At the hybrid DFT (HSE06) level, the La(Hf)–C(O) pair in baddeleyite-type HfO2 (charge -2, spin 1/2, on the O site with 4 Hf at a mean 2.20 Å, about C1 symmetry, nucleus: O with 3 Hf at 2.04 to 2.17 Å, 2.85 Å from the atom with the most spin) shows an isotropic ¹⁷O hyperfine coupling a of -12.2 MHz, an axial ¹⁷O hyperfine coupling b (A∥ = a + 2b) of -4.68 MHz, a quadrupole coupling eQVzz/h of ¹⁷O of -0.84 MHz, a field-gradient asymmetry η of 0.65, a net spin on the atom (in its Voronoi cell) of 0.032 electrons and a net s spin on the atom (in its PAW sphere) of 0.002 electrons.